Calculations on ZrSiC$_{2}$ (Pmc2$_{1}$, orthorhombic) with DFT (PBE) (remark: doubtful: the cell and its end members may not have kept one structure) yield a mixing energy relative to SiC and ZrC in the P63mc structure of 325.6 meV atom⁻¹.